When the loss of Br⁻ from SiF2Br2 on gas-phase electron attachment to leave neutral SiF2Br is calculated with CCSD(T)//ωB97X-D3(BJ) (remark: not checked against measurements), the thermochemical reaction threshold ΔE(0 K) is 0.83 eV.
We ran PBE0-D3(BJ)//ωB97X-D3(BJ) on the gas-phase dissociative electron attachment e⁻ + InMe(NMe2)2 → InMe(NMe2)⁻ + NMe2 (remark: not checked against measurements) and found that its thermochemical reaction threshold ΔE(0 K) is 0.78 eV.
When the dissociative (e,2e) reaction of gas-phase PtF5 leading to neutral PtF4 and the F⁺ ion is calculated with ωB97M-V//ωB97X-D3(BJ) (remark: not checked against measurements), the thermochemical reaction threshold ΔE(0 K) is 18.70 eV.
We ran r2SCAN-D4//ωB97X-D3(BJ) on the gas-phase dissociative electron attachment e⁻ + WF5(SMe) → WF4(SMe)⁻ + F (remark: not checked against measurements; a ground state's spin is unsure) and found that its thermochemical reaction threshold ΔE(0 K) is 2.97 eV.
We ran ωB97M-V//ωB97X-D3(BJ) on electron-impact cracking of IrBr3 gas to IrBr2⁺ + Br + 2e⁻ (remark: not checked against measurements; a ground state's spin is unsure) and found that its thermochemical reaction threshold ΔE(0 K) is 11.58 eV.
We ran B2GP-PLYP-D3(BJ)//ωB97X-D3(BJ) on the gas-phase dissociative ionization e⁻ + WCl5(OEt) → WCl5 + OEt⁺ (rearranged) + 2 e⁻ (remark: not checked against measurements) and found that its thermochemical reaction threshold ΔE(0 K) is 9.41 eV.
When the gas-phase dissociative electron attachment e⁻ + MnO2 → MnO⁻ + O is calculated with PBE0-D3(BJ)//ωB97X-D3(BJ) (remark: not checked against measurements), the thermochemical reaction threshold ΔE(0 K) is 2.68 eV.
When the gas-phase dissociative ionization e⁻ + InH(OtBu) → InH⁺ + OtBu + 2 e⁻ is calculated with ωB97M-V//ωB97X-D3(BJ) (remark: not checked against measurements), the thermochemical reaction threshold ΔE(0 K) is 9.92 eV.
When TiCl3⁻ formation from gaseous Ti(SiCl3)Cl3 by electron-induced dipolar dissociation with loss of SiCl3⁺ is calculated with ωB97M-V//ωB97X-D3(BJ) (remark: not checked against measurements; far from the other functionals), the thermochemical reaction threshold ΔE(0 K) is 7.23 eV.
We ran B2GP-PLYP-D3(BJ)//ωB97X-D3(BJ) on the gas-phase ion-pair formation e⁻ + WOCl4(SMe2) → WOCl3(SMe2)⁺ + Cl⁻ + e⁻ (remark: not checked against measurements) and found that its thermochemical reaction threshold ΔE(0 K) is 6.48 eV.
When the dissociative (e,2e) reaction of gas-phase InCl2 leading to neutral InCl and the Cl⁺ ion is calculated with B2GP-PLYP-D3(BJ)//ωB97X-D3(BJ) (remark: not checked against measurements), the thermochemical reaction threshold ΔE(0 K) is 14.64 eV.
When the gas-phase ion-pair formation e⁻ + Si2H5(NiPr2) → SiH3SiHN(CH(CH3)2)2⁺ + H⁻ + e⁻ (parent molecule: (diisopropylamino)disilane) is calculated with r2SCAN-D4//ωB97X-D3(BJ) (remark: not checked against measurements), the thermochemical reaction threshold ΔE(0 K) is 8.66 eV.
When the gas-phase dissociative ionization e⁻ + As(iPr)Cl2 → As(iPr)Cl + Cl⁺ + 2 e⁻ is calculated with ωB97M-V//ωB97X-D3(BJ) (remark: not checked against measurements), the thermochemical reaction threshold ΔE(0 K) is 16.32 eV.
When the polar dissociation of an isolated Ni(PF3)2 molecule to Ni(PF3)⁺ and PF3⁻ by electron impact is calculated with PBE0-D3(BJ)//ωB97X-D3(BJ) (remark: not checked against measurements; the double hybrid and the other functionals disagree), the thermochemical reaction threshold ΔE(0 K) is 8.95 eV.
We ran PBE0-D3(BJ)//ωB97X-D3(BJ) on the gas-phase dissociative electron attachment e⁻ + IrCp(CO)(NMe3) → Ir(CO)(NMe3) + Cp⁻ (remark: not checked against measurements) and found that its thermochemical reaction threshold ΔE(0 K) is 1.26 eV.
We ran ωB97M-V//ωB97X-D3(BJ) on free-electron attachment to gas-phase Al(NH3) producing the atomic aluminum anion and neutral NH3 (remark: not checked against measurements; a structure keeps a stray imaginary mode) and found that its thermochemical reaction threshold ΔE(0 K) is 0.13 eV.
When the gas-phase ion-pair formation e⁻ + Co(O)H2 → Co(O)H⁺ (rearranged) + H⁻ + e⁻ is calculated with PBE0-D3(BJ)//ωB97X-D3(BJ) (remark: not checked against measurements; a species has a lower, rearranged form; the neutral has a lower form), the thermochemical reaction threshold ΔE(0 K) is 7.20 eV.
We ran ωB97M-V//ωB97X-D3(BJ) on the gas-phase dissociative electron attachment e⁻ + AcOEt → OAc + C2H5⁻ (parent molecule: ethyl acetate) (remark: not checked against measurements) and found that its thermochemical reaction threshold ΔE(0 K) is 4.07 eV.
We ran B2GP-PLYP-D3(BJ)//ωB97X-D3(BJ) on the gas-phase dissociative electron attachment e⁻ + GeF4(OMe2) → GeF4⁻ + Me2O (remark: not checked against measurements) and found that its thermochemical reaction threshold ΔE(0 K) is -0.91 eV.
When the gas-phase ion-pair formation e⁻ + AlH2(NEt2) → AlH(NEt2)⁺ + H⁻ + e⁻ is calculated with CCSD(T)//ωB97X-D3(BJ) (remark: not checked against measurements), the thermochemical reaction threshold ΔE(0 K) is 9.04 eV.
We ran ωB97M-V//ωB97X-D3(BJ) on the polar dissociation of an isolated SeO2Cl molecule to SeO2⁺ and Cl⁻ by electron impact (remark: not checked against measurements) and found that its thermochemical reaction threshold ΔE(0 K) is 8.59 eV.
We ran PBE0-D3(BJ)//ωB97X-D3(BJ) on the gas-phase dissociative ionization e⁻ + WF5(SMe) → WF4(SMe) + F⁺ + 2 e⁻ (remark: not checked against measurements) and found that its thermochemical reaction threshold ΔE(0 K) is 21.51 eV.
When the gas-phase ion-pair formation e⁻ + MoCp2(OMe) → MoCp(OMe)⁺ + Cp⁻ + e⁻ is calculated with PBE0-D3(BJ)//ωB97X-D3(BJ) (remark: not checked against measurements), the thermochemical reaction threshold ΔE(0 K) is 7.25 eV.
We ran B2GP-PLYP-D3(BJ)//ωB97X-D3(BJ) on the gas-phase dissociative ionization e⁻ + WF3 → WF2⁺ + F + 2 e⁻ (remark: not checked against measurements; a ground state's spin is unsure) and found that its thermochemical reaction threshold ΔE(0 K) is 13.79 eV.